Relaxed structures from a DFT study of these cases:
- an O vacancy with added 2 H near the interface of Si4O5N2 on Si(001)
- an O vacancy near the interface of Si4O5N2 on Si(001)

They can include metastable forms and reference structures, such as a clean host or a free molecule. Learned potentials proposed many of the starting structures, and made any amorphous part.

A periodic cell (H8N22O53Si154, charge +1, net moment 1 μB), relaxed in r2SCAN:
237
Lattice="11.5491 0 0 0 11.5491 0 -0.5436 -0.5228 28.8671" pbc="T T T"
O 10.893 7.306 0.173
O 0.382 11.339 0.316
O 3.297 11.319 0.35
Si 10.285 11.419 0.493
Si 2.182 3.546 0.631
Si 9.28 3.852 0.592
O 5.146 6.015 0.605
Si 4.942 11.254 0.627
Si 4.57 7.528 0.656
Si 5.192 3.28 0.818
Si 9.447 7.446 1.006
Si 2.268 7.574 1.016
Si 1.833 11.34 1.127
Si 9.549 1.785 1.821
O 5.556 8.069 1.839
Si 5.463 5.226 2.047
Si 1.78 5.509 2.025
Si 9.534 9.576 1.967
Si 5.485 1.458 2.142
Si 1.824 1.824 2.235
Si 9.353 5.521 2.25
Si 5.529 9.654 2.299
Si 1.808 9.402 2.387
Si 7.58 1.708 3.274
Si 11.344 1.847 3.415
Si 11.391 5.54 3.427
Si 7.373 5.593 3.438
Si 7.608 9.643 3.405
Si 3.635 5.535 3.508
Si 11.325 9.444 3.512
Si 3.69 1.71 3.626
Si 3.677 9.547 3.745
Si 7.493 3.634 4.749
Si 7.492 7.598 4.719
Si 7.581 -0.079 4.833
Si 11.355 7.481 4.812
Si 11.363 11.43 4.789
Si 3.696 3.666 4.927
Si 11.374 3.689 4.868
Si 3.696 7.489 4.879
Si 3.643 11.43 5.057
Si 9.408 7.51 6.136
Si 5.643 3.647 6.228
Si 1.744 3.66 6.243
Si 9.415 3.678 6.172
Si 1.733 7.513 6.187
Si 5.636 7.535 6.193
Si 5.658 11.409 6.233
Si 9.48 11.421 6.198
Si 1.667 11.415 6.258
Si 9.426 5.608 7.544
Si 1.719 9.451 7.538
Si 9.457 9.451 7.508
Si 5.633 1.745 7.614
Si 1.73 1.758 7.62
Si 9.466 1.768 7.576
Si 1.749 5.607 7.582
Si 5.65 5.604 7.561
Si 5.62 9.459 7.558
Si 3.683 1.726 8.933
Si 3.702 5.609 8.922
Si 11.36 5.609 8.93
Si 3.655 9.468 8.877
Si 7.552 9.454 8.902
Si 11.366 9.456 8.904
Si 7.557 1.722 8.953
Si 11.372 1.75 8.966
Si 7.543 5.605 8.952
Si -0.16 3.671 10.294
Si 3.691 3.654 10.266
Si 7.55 3.652 10.274
Si -0.156 7.56 10.279
Si 3.671 7.57 10.261
Si 7.55 7.556 10.282
Si 7.55 11.341 10.318
Si -0.159 11.354 10.312
Si 3.67 11.35 10.292
Si 1.777 3.633 11.645
Si 5.623 3.638 11.612
Si 9.462 3.623 11.63
Si 5.601 7.63 11.609
Si 9.482 7.582 11.638
Si 1.771 -0.21 11.694
Si 9.479 -0.208 11.69
Si 1.762 7.53 11.669
Si 5.591 11.335 11.65
Si 5.581 5.648 12.815
Si 9.527 5.597 12.86
Si 5.595 1.704 12.99
Si 9.456 1.717 13.038
Si 1.779 5.558 12.979
Si 1.754 1.72 13.052
Si 1.814 9.428 13.098
Si 5.628 9.487 13.12
Si 9.484 9.45 13.11
Si 7.547 5.755 14.037
Si -0.178 5.443 14.301
Si 3.755 5.598 14.276
Si -0.185 1.655 14.428
Si 3.706 1.722 14.395
Si 7.5 1.699 14.374
Si -0.116 9.365 14.464
Si 3.721 9.415 14.542
Si 7.569 9.608 14.525
Si 7.361 3.836 15.272
Si 7.558 7.529 15.587
Si 3.697 3.695 15.683
Si -0.044 7.331 15.672
Si -0.178 -0.263 15.834
Si 3.715 -0.142 15.835
Si -0.264 3.554 15.805
Si 3.787 7.393 15.831
Si 7.621 -0.021 16.063
Si 9.082 3.853 16.759
Si 5.656 4.414 16.788
Si 9.501 7.083 16.81
Si 1.766 4.159 16.943
Si 1.844 6.546 16.869
Si 5.808 6.765 16.94
H 1.73 1.641 17.041
Si 1.734 0.143 17.084
Si 5.567 -0.027 17.313
N 9.271 5.425 17.422
Si 9.676 -0.032 17.496
O 8.318 2.75 17.778
O 5.321 10.127 18.199
O 6.068 3.952 18.342
H 1.966 6.736 18.325
N 5.65 1.357 18.428
H 0.855 8.517 18.439
O 10.249 1.133 18.537
O 2.019 3.685 18.502
O 6.27 6.956 18.504
N 9.735 7.637 18.457
O 9.434 10.245 18.474
Si 6.916 2.591 18.609
Si 9.656 5.998 18.97
O 3.22 8.785 19.399
Si 1.813 0.05 19.456
O 11.091 5.436 19.454
Si 9.343 8.958 19.454
Si 4.337 9.972 19.508
N 3.541 -0.034 19.609
Si 1.604 8.591 19.692
Si 4.536 1.367 19.798
Si 7.101 7.047 19.898
Si 10.835 1.409 20.05
N 1.013 1.584 19.987
Si 1.93 3.111 20.021
N 7.753 8.655 20.031
O 7.417 2.3 20.108
N 8.443 5.904 20.143
N 1.172 10.193 20.28
N 3.482 2.577 20.577
O 1.239 7.217 20.59
O 7.478 -0.324 20.807
Si 0.414 5.769 20.787
O 10.334 9.127 20.783
O 5.313 9.656 20.767
O 10.117 2.611 20.878
O 1.358 4.403 20.926
H 6.095 6.819 20.935
O 10.504 0.121 20.965
Si 6.918 9.727 21.061
Si 7.034 1.181 21.243
Si -0.206 10.332 21.282
N 5.354 1.197 21.354
Si 8.989 5.653 21.752
N 10.732 5.899 22.027
H 2.873 0.576 22.088
Si 3.866 1.655 22.08
Si 9.241 2.693 22.271
O 8.599 4.174 22.283
O 8.004 1.646 22.449
O 8.074 6.719 22.56
O 7.215 9.273 22.602
O 0.337 10.484 22.805
Si 7.185 7.821 23.324
O 5.606 7.403 23.384
O 10.188 2.425 23.549
O 3.941 2.07 23.659
H 1.267 4.769 23.738
Si 10.951 6.187 23.719
O 10.8 7.771 24.08
H 7.053 4.406 24.331
N 0.846 5.481 24.321
Si 0.954 10.953 24.252
O 2.484 -0.038 24.371
O 3.2 8.106 24.355
O 9.636 5.563 24.459
Si 4.675 7.514 24.702
O 0.068 0.629 24.811
Si 3.562 1.058 24.917
N 7.813 7.765 24.922
Si 10.44 1.711 24.976
N 7.092 4.97 25.17
N 0.86 9.517 25.172
Si 8.369 6.104 25.317
O 4.886 0.276 25.431
O 4.57 6.033 25.396
Si 10.887 8.78 25.353
O 9.768 9.941 25.426
O 9.148 0.946 25.591
Si 2.176 8.527 25.565
N 5.357 8.623 25.831
O 10.862 2.869 26.006
Si 1.335 5.573 25.976
Si 7.039 8.839 26.04
N 7.248 10.56 26.031
O 3.012 1.969 26.138
Si 5.717 5.156 26.17
O 1.79 7.101 26.237
Si 8.873 11.036 26.235
O 2.463 4.492 26.412
Si 5.91 -0.075 26.655
O 10.848 7.945 26.735
O 2.946 9.398 26.678
N 5.087 3.68 26.798
N 8.854 6.166 26.947
Si 3.391 3.301 27.01
N -0.004 5.29 27.029
Si 4.44 9.106 27.182
O 6.473 1.301 27.305
Si -0.423 3.66 27.374
O 6.275 6.037 27.429
Si 10.439 6.537 27.432
O 7.435 8.389 27.56
O 9.217 11.033 27.831
Si 6.077 2.76 27.92
Si 7.608 6.802 27.948
N 5.089 10.542 27.893
O 0.718 2.838 28.168
O 4.361 7.893 28.233
O 9.923 3.665 28.426
O 7.445 3.437 28.46
H 1.198 7.304 28.534
N 3.184 2.983 28.732

A periodic cell (H8N22O53Si154), relaxed in r2SCAN:
237
Lattice="11.5491 0 0 0 11.5491 0 -0.5436 -0.5228 28.8671" pbc="T T T"
O 10.903 7.303 0.161
O 0.393 11.349 0.296
O 3.302 11.324 0.323
Si 10.297 11.419 0.49
Si 2.193 3.555 0.64
Si 9.291 3.848 0.584
O 5.148 6.023 0.593
Si 4.944 11.25 0.627
Si 4.568 7.533 0.654
Si 5.199 3.285 0.823
Si 9.46 7.449 1.003
Si 2.267 7.587 1.012
Si 1.842 11.35 1.117
Si 9.556 1.787 1.809
O 5.548 8.07 1.841
Si 5.467 5.235 2.039
Si 1.783 5.521 2.012
Si 9.545 9.582 1.956
Si 5.483 1.458 2.132
Si 1.832 1.827 2.224
Si 9.362 5.522 2.237
Si 5.528 9.662 2.288
Si 1.814 9.422 2.376
Si 7.58 1.72 3.263
Si 11.349 1.857 3.407
Si 7.378 5.609 3.425
Si 11.396 5.557 3.422
Si 7.611 9.654 3.389
Si 3.638 5.557 3.5
Si 11.332 9.455 3.508
Si 3.692 1.724 3.625
Si 3.683 9.566 3.739
Si 7.491 3.649 4.734
Si 7.491 7.613 4.708
Si 7.578 -0.066 4.819
Si 11.35 7.497 4.807
Si 11.359 11.447 4.78
Si 3.693 3.685 4.912
Si 11.373 3.702 4.855
Si 3.692 7.51 4.87
Si 3.638 11.449 5.05
Si 9.404 7.53 6.133
Si 9.475 -0.107 6.191
Si 1.74 3.682 6.234
Si 5.638 3.671 6.214
Si 9.411 3.7 6.16
Si 1.73 7.533 6.183
Si 5.633 7.556 6.184
Si 5.654 11.427 6.223
Si 1.663 -0.114 6.252
Si 9.416 5.629 7.539
Si 1.706 9.474 7.532
Si 9.443 9.475 7.506
Si 1.72 1.782 7.612
Si 5.624 1.769 7.596
Si 9.453 1.793 7.567
Si 1.741 5.628 7.575
Si 5.646 5.626 7.551
Si 5.613 9.48 7.551
Si 3.676 1.757 8.921
Si 7.539 1.763 8.944
Si 3.695 5.635 8.914
Si 7.531 5.629 8.949
Si 11.352 5.634 8.924
Si 3.645 9.495 8.87
Si 7.538 9.481 8.906
Si 11.355 9.483 8.902
Si 11.361 1.782 8.958
Si -0.177 -0.161 10.306
Si 3.659 -0.167 10.279
Si 7.526 -0.164 10.307
Si -0.177 3.7 10.293
Si 3.686 3.682 10.262
Si 7.529 3.685 10.281
Si -0.174 7.587 10.274
Si 3.659 7.596 10.255
Si 7.532 7.577 10.285
Si 5.571 -0.168 11.649
Si 1.768 3.667 11.634
Si 5.602 3.688 11.629
Si 9.445 3.66 11.629
Si 9.465 7.603 11.635
Si 5.581 7.655 11.612
Si 1.761 -0.174 11.679
Si 9.451 -0.161 11.674
Si 1.748 7.561 11.658
Si 9.503 5.624 12.876
Si 5.541 5.693 12.858
Si 5.574 1.748 13.001
Si 1.745 1.758 13.044
Si 9.436 1.758 13.039
Si 1.759 5.589 12.971
Si 1.801 9.466 13.08
Si 5.616 9.525 13.107
Si 9.444 9.494 13.075
Si 7.523 5.797 14.051
Si -0.183 5.483 14.298
Si 3.69 5.684 14.318
Si -0.19 1.689 14.415
Si 7.483 1.733 14.377
Si 3.68 1.787 14.41
Si -0.158 9.411 14.395
Si 3.716 9.455 14.52
Si 7.553 9.625 14.516
Si 7.325 3.871 15.277
Si -0.055 7.403 15.601
Si 7.53 7.56 15.616
Si 3.676 3.776 15.711
Si -0.189 -0.245 15.804
Si 3.722 -0.106 15.819
Si 11.237 3.587 15.801
Si 3.68 7.478 15.872
Si 7.625 -0.005 16.05
Si 9.048 3.875 16.75
Si 5.639 4.467 16.81
Si 9.512 7.113 16.783
Si 5.747 6.827 16.948
H 1.702 1.638 17.047
Si 1.721 4.014 17.004
Si 1.732 0.128 17.052
Si 1.692 7.328 17.203
Si 5.582 -0.02 17.293
H 1.647 5.64 17.256
N 9.284 5.444 17.399
Si 9.681 -0.042 17.476
O 8.303 2.772 17.784
O 5.376 10.117 18.172
N 5.651 1.352 18.431
O 6.047 3.964 18.355
N 9.805 7.628 18.442
O 10.246 1.129 18.52
O 2.014 3.595 18.548
O 6.253 6.978 18.512
O 9.489 10.23 18.463
Si 6.903 2.605 18.612
Si 9.69 5.993 18.946
Si 1.835 -0.076 19.412
Si 9.396 8.935 19.437
O 11.092 5.361 19.454
O 3.374 8.707 19.487
Si 4.436 9.944 19.503
N 3.566 -0.101 19.597
Si 4.546 1.315 19.801
Si 7.124 7.056 19.88
Si 10.851 1.344 20.03
N 1.033 1.467 19.98
N 7.797 8.655 20.001
O 7.412 2.313 20.111
Si 1.924 2.994 20.061
N 8.465 5.91 20.117
N 1.193 10.037 20.208
Si 2.093 8.53 20.523
N 3.485 2.501 20.602
O 1.319 7.046 20.569
O 7.56 -0.315 20.794
Si 0.425 5.667 20.787
O 10.337 9.066 20.803
O 5.406 9.695 20.775
O 10.531 0.034 20.91
O 10.148 2.539 20.881
H 6.136 6.838 20.939
O 1.322 4.271 20.955
Si 7.009 9.733 21.053
Si 7.062 1.172 21.233
Si -0.171 10.256 21.238
N 5.383 1.145 21.349
Si 9.002 5.639 21.725
H 2.615 8.631 21.89
N 10.742 5.861 22.017
H 2.938 0.472 22.101
Si 3.896 1.582 22.089
O 8.616 4.152 22.238
Si 9.261 2.675 22.26
O 8.018 1.637 22.45
O 8.09 6.692 22.554
O 7.297 9.265 22.591
O 0.404 10.446 22.752
Si 7.219 7.814 23.314
O 5.631 7.426 23.371
O 10.198 2.433 23.549
O 3.951 2.035 23.654
H 1.248 4.723 23.744
Si 10.958 6.165 23.707
O 10.808 7.753 24.057
Si 0.976 10.922 24.219
H 7.068 4.389 24.326
N 0.858 5.467 24.308
O 2.499 -0.061 24.378
O 3.222 8.093 24.353
O 9.646 5.545 24.454
O 0.072 0.6 24.745
Si 4.702 7.512 24.695
Si 3.574 1.037 24.926
N 7.831 7.752 24.916
Si 10.462 1.694 24.961
N 0.871 9.493 25.146
N 7.106 4.954 25.163
Si 8.382 6.088 25.314
Si 10.896 8.76 25.334
O 4.903 0.261 25.43
O 4.595 6.025 25.374
O 9.783 9.927 25.413
O 9.173 0.932 25.581
Si 2.191 8.512 25.556
N 5.374 8.617 25.827
O 10.914 2.836 25.996
Si 1.345 5.557 25.966
Si 7.056 8.831 26.035
N 7.265 10.552 26.022
O 3.025 1.956 26.137
Si 5.731 5.144 26.164
O 1.8 7.085 26.222
Si 8.891 11.024 26.23
O 2.475 4.477 26.392
Si 5.927 -0.084 26.658
O 10.86 7.923 26.711
O 2.958 9.388 26.665
N 5.097 3.672 26.79
N 8.864 6.152 26.941
Si 3.401 3.293 27.013
N 0.005 5.272 27.017
Si 4.452 9.101 27.179
O 6.484 1.297 27.301
Si -0.406 3.641 27.368
O 6.288 6.033 27.415
Si 10.45 6.521 27.424
O 7.454 8.38 27.551
O 9.23 11.023 27.821
Si 6.083 2.755 27.924
Si 7.621 6.793 27.946
N 5.101 10.536 27.888
O 0.732 2.832 28.172
O 4.372 7.885 28.223
O 9.92 3.642 28.393
O 7.45 3.439 28.454
H 1.205 7.315 28.526
N 3.193 2.99 28.728

A periodic cell (H8N22O53Si154, charge +2), relaxed in r2SCAN:
237
Lattice="11.5491 0 0 0 11.5491 0 -0.5436 -0.5228 28.8671" pbc="T T T"
O 10.907 7.297 0.153
O 3.304 11.33 0.32
O 0.399 11.358 0.3
Si 10.305 11.42 0.501
Si 9.296 3.845 0.569
O 5.154 6.032 0.593
Si 4.945 11.258 0.629
Si 2.196 3.563 0.663
Si 4.572 7.541 0.655
Si 5.195 3.289 0.831
Si 9.466 7.452 1.003
Si 2.272 7.597 1.018
Si 1.848 11.359 1.122
Si 9.559 1.793 1.811
O 5.553 8.081 1.84
Si 5.472 5.245 2.039
Si 1.792 5.535 2.025
Si 9.551 9.586 1.961
Si 5.484 1.463 2.14
Si 1.838 1.832 2.239
Si 9.379 5.52 2.228
Si 5.533 9.671 2.29
Si 1.818 9.432 2.383
Si 7.582 1.73 3.266
Si 11.35 1.869 3.413
Si 7.39 5.615 3.419
Si 11.402 5.57 3.43
Si 7.615 9.665 3.393
Si 3.649 5.571 3.508
Si 11.337 9.467 3.516
Si 3.697 1.734 3.637
Si 3.688 9.58 3.745
Si 7.494 3.661 4.737
Si 7.495 7.622 4.705
Si 7.58 -0.053 4.824
Si 11.358 -0.088 4.788
Si 11.351 7.511 4.814
Si 3.697 3.698 4.919
Si 11.374 3.714 4.861
Si 3.697 7.526 4.876
Si 3.641 -0.088 5.061
Si 9.402 7.549 6.138
Si 5.658 -0.103 6.234
Si 9.473 -0.088 6.2
Si 1.742 3.698 6.238
Si 5.642 3.687 6.221
Si 9.41 3.715 6.166
Si 1.732 7.55 6.186
Si 5.638 7.573 6.188
Si 1.663 -0.096 6.259
Si 9.413 5.647 7.54
Si 1.703 9.491 7.536
Si 9.438 9.495 7.513
Si 1.719 1.801 7.62
Si 5.626 1.788 7.61
Si 9.448 1.813 7.581
Si 1.741 5.645 7.577
Si 5.645 5.644 7.554
Si 5.615 9.499 7.558
Si 3.674 1.779 8.933
Si 3.693 5.654 8.915
Si 11.349 5.654 8.922
Si 3.642 9.516 8.872
Si 7.535 9.511 8.919
Si 11.351 9.505 8.905
Si 7.537 1.789 8.968
Si 11.359 1.804 8.967
Si 7.529 5.652 8.951
Si -0.182 -0.141 10.313
Si 3.648 -0.149 10.287
Si 7.52 -0.139 10.335
Si -0.181 3.728 10.298
Si 3.68 3.708 10.272
Si 7.522 3.722 10.301
Si -0.178 7.606 10.271
Si 3.654 7.616 10.253
Si 7.528 7.6 10.285
Si 1.76 3.696 11.641
Si 5.59 3.723 11.649
Si 9.445 3.695 11.643
Si 9.461 7.626 11.631
Si 5.576 7.682 11.609
Si 1.751 -0.147 11.691
Si 5.55 -0.137 11.667
Si 9.458 -0.132 11.696
Si 1.741 7.583 11.654
Si 5.527 5.738 12.875
Si 9.501 5.664 12.891
Si 5.548 1.784 13.018
Si 1.756 5.623 12.977
Si 1.732 1.789 13.052
Si 9.437 1.797 13.055
Si 1.795 9.481 13.08
Si 5.605 9.54 13.109
Si 9.447 9.503 13.08
Si 7.516 5.802 14.063
Si -0.182 5.497 14.316
Si 3.675 5.72 14.342
Si 7.473 1.746 14.371
Si -0.193 1.76 14.437
Si 3.65 1.856 14.43
Si -0.155 9.436 14.412
Si 3.699 9.486 14.526
Si 7.549 9.65 14.506
Si 7.294 3.872 15.282
Si -0.089 7.424 15.644
Si 7.462 7.592 15.608
Si -0.224 -0.203 15.781
Si 3.733 -0.066 15.789
Si 3.597 3.843 15.764
Si -0.276 3.648 15.869
Si 3.698 7.527 15.917
Si 7.615 0.001 16.041
Si 9.029 3.843 16.735
Si 9.427 7.038 16.702
Si 5.605 4.449 16.82
Si 1.724 0.169 16.961
Si 5.732 6.8 16.973
H 1.7 1.663 17.099
Si 1.699 4.37 17.115
Si 1.713 6.931 17.134
Si 5.58 -0.02 17.268
N 9.216 5.439 17.415
Si 9.662 -0.05 17.459
O 8.296 2.762 17.796
O 5.378 10.096 18.13
H 10.928 7.784 18.319
N 5.644 1.328 18.431
O 6.032 3.949 18.366
O 9.55 10.171 18.435
O 10.214 1.092 18.536
O 6.235 6.963 18.537
N 9.929 7.604 18.473
Si 6.888 2.589 18.616
O 1.999 3.692 18.585
Si 9.672 5.884 18.959
Si 1.86 -0.019 19.272
O 11.087 5.295 19.448
Si 1.873 8.051 19.369
O 3.417 8.598 19.395
Si 4.438 9.89 19.444
Si 9.361 8.959 19.473
N 3.556 -0.159 19.578
Si 4.55 1.272 19.798
N 1.046 1.448 19.928
Si 7.094 7.015 19.905
Si 10.862 1.299 20.021
Si 1.939 2.985 20.046
N 7.792 8.622 19.981
O 7.395 2.293 20.115
N 8.466 5.91 20.116
N 1.307 9.905 20.145
O 1.367 6.933 20.484
N 3.488 2.458 20.581
O 5.386 9.625 20.725
O 7.547 -0.348 20.755
Si 0.413 5.572 20.808
O 10.407 8.991 20.754
H 2.059 9.891 20.848
O 10.619 -0.067 20.854
O 10.158 2.457 20.904
O 1.295 4.193 21.005
H 6.117 6.811 20.969
Si 6.981 9.71 21.039
Si 7.054 1.142 21.227
Si -0.111 10.163 21.235
N 5.373 1.084 21.343
Si 9 5.631 21.748
N 10.746 5.857 22.008
H 2.925 0.448 22.089
Si 3.893 1.552 22.091
O 8.612 4.128 22.186
Si 9.25 2.647 22.27
O 8.016 1.595 22.44
O 8.077 6.704 22.519
O 7.287 9.247 22.561
O 0.595 10.369 22.663
Si 7.206 7.806 23.323
O 5.621 7.426 23.359
O 3.952 2.021 23.64
O 10.168 2.46 23.568
Si 10.959 6.163 23.719
H 1.141 4.619 23.8
O 10.812 7.754 24.039
Si 1.021 10.898 24.202
H 7.063 4.362 24.34
N 0.853 5.452 24.299
O 3.219 8.099 24.327
O 2.524 -0.067 24.381
O 9.616 5.546 24.407
O 0.045 0.562 24.587
Si 4.695 7.512 24.694
Si 3.593 1.038 24.94
N 7.831 7.752 24.907
Si 10.484 1.676 24.952
N 0.872 9.484 25.125
N 7.093 4.958 25.154
Si 8.371 6.082 25.317
Si 10.896 8.754 25.335
O 4.927 0.272 25.424
O 4.587 6.026 25.368
O 9.786 9.921 25.407
Si 2.196 8.502 25.546
O 9.21 0.922 25.596
N 5.373 8.621 25.818
O 11.018 2.788 25.975
Si 1.343 5.544 25.967
Si 7.054 8.835 26.036
N 7.273 10.555 26.019
O 3.027 1.956 26.136
Si 5.721 5.144 26.167
O 1.798 7.075 26.197
Si 8.9 11.015 26.243
O 2.471 4.465 26.384
Si 5.939 -0.077 26.667
O 10.87 7.902 26.696
O 2.956 9.383 26.651
N 5.093 3.671 26.792
N 8.866 6.149 26.932
Si 3.4 3.292 27.024
N -0.001 5.252 27.005
Si 4.451 9.106 27.178
O 6.497 1.305 27.305
Si -0.393 3.613 27.358
O 6.288 6.042 27.403
Si 10.453 6.505 27.423
O 7.462 8.379 27.543
O 9.237 11.005 27.828
Si 6.079 2.758 27.935
Si 7.623 6.792 27.947
N 5.1 10.542 27.883
O 0.726 2.83 28.205
O 4.372 7.888 28.216
O 9.883 3.59 28.314
O 7.429 3.462 28.478
H 1.205 7.318 28.53
N 3.189 2.995 28.735

A periodic cell (H8N22O53Si154, charge +2), relaxed in r2SCAN:
237
Lattice="11.5491 0 0 0 11.5491 0 -0.5436 -0.5228 28.8671" pbc="T T T"
O 10.905 7.32 0.163
O 3.307 11.34 0.334
O 0.396 11.362 0.303
Si 10.301 11.434 0.49
Si 2.193 3.567 0.637
Si 9.292 3.865 0.586
O 5.159 6.038 0.599
Si 4.949 11.27 0.627
Si 4.576 7.548 0.657
Si 5.2 3.298 0.821
Si 9.461 7.463 1.003
Si 2.274 7.602 1.014
Si 1.845 11.364 1.12
Si 9.558 1.803 1.811
O 5.553 8.089 1.847
Si 5.471 5.249 2.042
Si 1.786 5.536 2.016
Si 9.547 9.597 1.959
Si 5.488 1.475 2.14
Si 1.833 1.844 2.231
Si 9.365 5.538 2.241
Si 5.534 9.679 2.295
Si 1.819 9.435 2.384
Si 7.585 1.734 3.265
Si 11.349 1.873 3.41
Si 7.382 5.62 3.429
Si 11.399 5.569 3.424
Si 7.616 9.668 3.395
Si 3.642 5.567 3.501
Si 11.335 9.471 3.512
Si 3.695 1.739 3.627
Si 3.688 9.582 3.746
Si 7.494 3.661 4.738
Si 7.492 7.627 4.709
Si 11.361 -0.086 4.784
Si 7.582 -0.05 4.823
Si 11.352 7.51 4.807
Si 3.695 3.698 4.918
Si 11.374 3.716 4.86
Si 3.694 7.523 4.872
Si 3.642 -0.083 5.06
Si 9.405 7.541 6.132
Si 5.662 -0.107 6.232
Si 9.475 -0.093 6.195
Si 1.742 3.694 6.237
Si 5.642 3.682 6.218
Si 9.412 3.712 6.165
Si 1.732 7.544 6.182
Si 5.636 7.568 6.185
Si 1.664 -0.099 6.257
Si 9.414 5.641 7.538
Si 1.706 9.485 7.531
Si 9.443 9.486 7.503
Si 1.722 1.797 7.619
Si 5.628 1.787 7.61
Si 9.452 1.807 7.574
Si 1.741 5.64 7.575
Si 5.642 5.637 7.552
Si 5.612 9.492 7.554
Si 3.678 1.766 8.931
Si 3.694 5.645 8.914
Si 7.531 5.642 8.949
Si 11.35 5.644 8.92
Si 3.643 9.506 8.87
Si 7.541 9.494 8.905
Si 11.354 9.493 8.896
Si 7.545 1.772 8.963
Si 11.359 1.789 8.961
Si -0.178 -0.157 10.305
Si 3.654 -0.16 10.285
Si 7.527 -0.163 10.317
Si -0.179 3.713 10.29
Si 3.681 3.697 10.268
Si 7.525 3.711 10.298
Si -0.176 7.596 10.265
Si 3.656 7.606 10.251
Si 7.527 7.589 10.283
Si 1.76 3.666 11.633
Si 5.593 3.692 11.642
Si 9.455 3.666 11.64
Si 1.742 7.57 11.648
Si 9.467 7.617 11.628
Si 5.576 7.673 11.609
Si 1.754 -0.164 11.683
Si 5.568 -0.162 11.653
Si 9.459 -0.157 11.681
Si 9.494 5.649 12.875
Si 5.542 5.717 12.857
Si 5.568 1.749 13.006
Si 9.438 1.761 13.045
Si 1.753 5.601 12.957
Si 1.733 1.762 13.052
Si 1.801 9.465 13.074
Si 5.613 9.529 13.113
Si 9.447 9.492 13.081
Si 7.522 5.795 14.061
Si -0.181 5.441 14.297
Si 3.677 5.648 14.309
Si -0.2 1.699 14.431
Si 7.483 1.725 14.375
Si 3.671 1.78 14.407
Si -0.145 9.439 14.407
Si 3.701 9.476 14.521
Si 7.556 9.65 14.516
Si 7.314 3.86 15.272
Si -0.087 7.41 15.599
Si 7.498 7.586 15.611
Si 3.638 3.752 15.717
Si -0.195 -0.23 15.818
Si 3.706 -0.098 15.824
Si -0.292 3.584 15.842
Si 3.751 7.497 15.874
Si 7.617 -0.003 16.06
Si 9.034 3.851 16.748
Si 9.462 7.047 16.732
Si 5.616 4.423 16.802
Si 1.774 6.625 16.754
Si 1.719 4.203 17.028
Si 5.766 6.771 16.962
Si 1.724 0.143 17.061
H 1.703 1.645 17.074
Si 5.568 -0.027 17.283
N 9.237 5.448 17.427
Si 9.672 -0.044 17.481
O 8.296 2.767 17.79
O 5.35 10.094 18.138
O 6.034 3.945 18.348
N 5.642 1.333 18.427
H 10.968 7.793 18.398
O 10.225 1.117 18.529
O 6.241 6.938 18.526
N 9.961 7.627 18.499
O 9.515 10.19 18.453
Si 6.888 2.584 18.613
O 2.001 3.681 18.553
Si 9.686 5.902 18.979
Si 1.822 -0.065 19.409
O 11.099 5.315 19.45
O 3.305 8.7 19.41
Si 9.364 8.989 19.516
Si 4.397 9.924 19.458
N 3.551 -0.114 19.586
Si 4.536 1.3 19.799
Si 7.093 7.021 19.904
Si 10.849 1.362 20.031
N 1.03 1.49 19.962
Si 1.935 3.019 20.043
N 7.777 8.626 19.973
O 7.4 2.301 20.108
N 8.468 5.918 20.122
N 1.169 10.036 20.205
O 1.266 7.067 20.433
Si 2.075 8.537 20.508
N 3.489 2.502 20.58
O 5.369 9.633 20.723
O 7.525 -0.338 20.751
Si 0.431 5.659 20.793
O 10.32 9.092 20.844
O 10.529 0.049 20.911
O 10.143 2.557 20.873
O 1.339 4.287 20.968
H 6.108 6.808 20.959
Si 6.962 9.719 21.03
Si 7.05 1.156 21.227
N 5.371 1.123 21.344
Si -0.165 10.288 21.271
Si 9.006 5.648 21.758
H 2.617 8.57 21.869
N 10.75 5.884 22.01
H 2.913 0.496 22.092
Si 3.889 1.59 22.089
O 8.608 4.155 22.224
Si 9.255 2.673 22.259
O 8.024 1.616 22.429
O 8.075 6.72 22.523
O 7.272 9.262 22.556
O 0.424 10.475 22.763
Si 7.204 7.825 23.319
O 5.62 7.437 23.368
O 10.19 2.444 23.546
O 3.959 2.048 23.646
Si 10.967 6.188 23.716
H 1.176 4.665 23.791
O 10.825 7.774 24.057
Si 0.987 10.951 24.244
H 7.067 4.392 24.334
N 0.861 5.478 24.307
O 3.22 8.117 24.35
O 2.51 -0.04 24.38
O 9.627 5.569 24.415
O 0.078 0.629 24.748
Si 4.696 7.527 24.701
Si 3.585 1.058 24.93
N 7.833 7.771 24.907
Si 10.461 1.716 24.968
N 7.102 4.976 25.158
N 0.875 9.518 25.154
Si 8.379 6.104 25.313
Si 10.901 8.783 25.341
O 4.913 0.283 25.43
O 4.59 6.041 25.377
O 9.785 9.947 25.406
O 9.175 0.95 25.583
Si 2.195 8.533 25.561
N 5.377 8.632 25.827
O 10.909 2.868 25.99
Si 1.348 5.574 25.971
Si 7.058 8.849 26.035
N 7.269 10.569 26.021
O 3.028 1.978 26.134
Si 5.729 5.161 26.165
O 1.797 7.105 26.214
Si 8.894 11.04 26.231
O 2.477 4.495 26.395
Si 5.934 -0.064 26.661
O 10.861 7.942 26.713
O 2.962 9.405 26.67
N 5.1 3.689 26.792
N 8.871 6.168 26.934
Si 3.404 3.312 27.013
N 0.009 5.291 27.02
Si 4.458 9.118 27.182
O 6.494 1.314 27.305
Si -0.406 3.66 27.37
O 6.292 6.052 27.412
Si 10.455 6.539 27.427
O 7.464 8.395 27.546
O 9.236 11.036 27.821
Si 6.088 2.772 27.924
Si 7.626 6.808 27.943
N 5.106 10.554 27.891
O 0.731 2.846 28.171
O 4.38 7.903 28.227
O 9.922 3.662 28.396
O 7.45 3.461 28.46
H 1.207 7.336 28.531
N 3.194 3.004 28.73
